crystal; system; functional; remark; solute segregation energy to the lowest-energy site from a substitutional site in bulk Si (negative if bound) [eV]
Au substituting for Si at the Σ19 (331)[1-10] symmetric tilt grain boundary in diamond-cubic Si; defect charge 0, 1 atom per 0.97 nm² of GB plane; PBEsol; not checked against measurements; -0.67